formula  symmetry  functional  mean atomic volume [Å³/atom]
CdCu2Te4Ti  #121  r2SCAN meta-GGA  29.0
O12Sn3SrTi4  #38  r2SCAN meta-GGA  13.3